According to HISS, GaNbHf2 (110) (P4/mmm, tetragonal) (9.7 Å film) has a work function φ of 4.47 eV.
According to r²SCAN, Cs incorporated on the Ba sublattice in AgMg3Ba2 (R-3m, rhombohedral) (1 in 8) has a density of states within about 0.4 eV of the Fermi energy of 0.786 states/eV per atom.